With r2SCAN, we obtain for an O atom (bonded to 1 In and 2 Zn; 3.43 Å from the defect) at an O vacancy (charge 0; the missing O was bonded to 2 In and 1 Zn; nearest metals In at 2.1 Å, In at 2.2 Å, Zn at 2.5 Å, Zn at 2.8 Å and Zn at 3.6 Å) in InGaZnO4 (amorphous, low density, 4.75 g/cm³) (remark: such values missed their lab check; a learned potential made the glass) a ¹⁷O quadrupolar coupling constant C_Q of 5.39 MHz and a η (EFG) of 0.72.